Computed values

Within RPBE, moissanite-6H (SiC) (initial space group P63mc, form 2) (remark: doubtful: it includes the strain energy of another functional's geometry) is found to have an energy per atom referenced to form 1 in space group P63mc of -0.22 meV atom⁻¹.

Within LDA, ZnS [No. 194] is found to have an energy per atom referenced to form 1 in space group P63mc of 206.3 meV atom⁻¹.